DFT results

Q: What does rev-vdW-DF2 give for an ordered monolayer of the phosphonic acid C4H11O3P (R-PO(OH)2 → RPO3* + H2, R = butyl) on bare NiAl(110) surface (4.33 molecules per nm², 1 per cell)?
A: The number of gauche dihedrals in the tail chains is 0 per cell, the average number of bonds to the surface is 4 per molecule, the mean molecule–substrate oxygen–aluminum bond distance is 1.91 Å and the length of the bond between the molecule's oxygen atom and the surface nickel atom is 2.13 Å.